* oxygen vacancy in amorphous In<sub>2</sub>O<sub>3</sub>, sample #2, 180 atoms: DD-PBE0 (remark: a learned potential made the glass; not checked against measurements) thermodynamic (+2/0) level measured downwards from the conduction band minimum, with the site optimized separately for each charge state -0.33 eV
* clean RuAl(110) slab, reacted MgCp2 (split into C5H5Mg (on Al and Ru) and C5H5 (on Ru)), surface coverage 1.00 nm⁻²: r2SCAN on r2SCAN+rVV10 geometries (remark: other products may be lower) Φ_(surface+adsorbate) 4.33 eV
* wurtzite AlN in P63mc, O on N's site, charge 0, spin 1/2, about Cs symmetry, nucleus: N with 4 Al at 1.87 to 1.89 Å, 1.89 Å from the atom with the most spin, mean of 4 alike: HSE06 (remark: this charge is never the stable one) p-orbital spin population in the atom's PAW sphere 0.021 electrons
* sodium–aluminum neutral-atom pair in isolation, lowest electronic state found, relative to the separated-atom limit: scalar-relativistic CCSD(T) (remark: not checked against measurements) interaction energy ΔE<sub>int</sub> at 1.4 Å 9.129 eV, interaction energy ΔE<sub>int</sub> at 1.5 Å 6.913 eV, interaction energy ΔE<sub>int</sub> at 1.6 Å 5.270 eV, interaction energy ΔE<sub>int</sub> at 1.8 Å 3.026 eV, interaction energy ΔE<sub>int</sub> at 2 Å 1.608 eV, interaction energy ΔE<sub>int</sub> at 2.2 Å 0.572 eV
* gold in Fm-3m, point defect Si<sub>Au</sub>: LAK + defect scattering theory dilute-limit defect resistivity per at.% 5.93 μΩ cm per at.%
* SiH<sub>3</sub> adlayer on the Si-terminated NbSi<sub>2</sub> (10-12) facet, slab cell with a surface area of 1.53 nm²: rev-vdW-DF2 (remark: at best metastable in rev-vdW-DF2; lies above a mixture of thinner and denser layers in rev-vdW-DF2) Φ at 9.1 adsorbates per nm² 4.88 eV, Δq<sub>Bader</sub> per adsorbate (mean, negative for electron gain) at 9.1 nm⁻² -0.10 e
* gas-phase reaction ZrCl3(NEtMe) → ZrCl3(NHMe) + C2H4: ωB97M(2)//PBE0-D3(BJ) (remark: not checked against measurements) H<sub>TS</sub> − H<sub>reactants</sub> at 298 K, single step 310.3 kJ mol⁻¹
* bare NiSi(010), in the setting Pnma, whose b is the shortest axis, surface Ni atom (bonded to 6 Si, and to Ru of the adsorbate; 1.5 Å below the adsorbate-free surface's top heavy atom) beside reacted RuO4 (split into O3Ru (on Ni and Si) and O (on Si)), coverage 0.89 per nm²: r2SCAN ΔSCF on r2SCAN+rVV10 geometries (remark: its lab check passed, but had no case like this; the thin slab distorts; the surface is metastable, as it has a lower form; other products may be lower) Ni 2p3/2 CLS relative to the substrate component -0.26 eV, ΔBE_initial(Ni 2p3/2) vs. substrate peak -0.23 eV, final-state relaxation term in BE(Ni 2p3/2) − BE(substrate Ni 2p3/2) -0.03 eV
* tungsten disilicide in I4/mmm, C atoms randomly occupying interstitial sites, c = 12.2/100 per lattice site: r2SCAN on PBEsol geometries (remark: the interstitials may not be on their most stable site; a cell changed shape, which a film might not allow) estimated relative weight of W states in the Fermi-level PDOS 78 %, estimated relative weight of Si states in the Fermi-level PDOS 16 %, estimated relative weight of C states in the Fermi-level PDOS 6 %
* monoclinic hafnium oxide, N<sub>O</sub>–V<sub>O</sub>, lowest-energy configuration for each charge state: HSE06 (remark: the supercell may bias an open shell's anisotropy; not checked against measurements) lowest principal elastic dipole moment at charge 0 (positive sign: defect expands the lattice) -1.4 eV, intermediate eigenvalue of the elastic dipole tensor in charge state 0 (positive for lattice expansion) -0.9 eV, elastic dipole tensor, max. principal value (q = 0, > 0 for expansion) 0.9 eV
* the gas-phase dissociative ionization e⁻ + Pd(PF3) → Pd + PF3⁺ + 2 e⁻: r2SCAN-D4//ωB97X-D3(BJ) (remark: not checked against measurements) thermodynamic threshold energy at 0 K 13.47 eV
* thermal ALD of RhSi on Si-terminated MnP-type RhSi(011) (axes b < a < c) from Rh(acac)3, then SiHCl3, then H2, doses: 10 Pa for 2 s then 100 Pa for 10 s then 100 Pa for 10 s, with 5 s purges, acac: acetylacetonate: a mean-field microkinetic model on RPBE//rev-vdW-DF2 (worse than guessing on published processes) (remark: this model missed its lab check; growth from the precursor alone may be false; the model has no sink for the precursor's carbon, so any that stays limits growth; some by-products' volatility is assumed; no growth of RhSi; that may be false, as this functional puts deposition too far uphill) net Rh atom uptake per ALD cycle at 100 °C 0.00 atoms/nm², net Si atom uptake per ALD cycle at 100 °C 0.00 atoms/nm², net Rh atom uptake per ALD cycle at 200 °C 0.00 atoms/nm², net Si atom uptake per ALD cycle at 200 °C 0.00 atoms/nm², net Rh atom uptake per ALD cycle at 300 °C 0.00 atoms/nm², net Si atom uptake per ALD cycle at 300 °C 0.00 atoms/nm²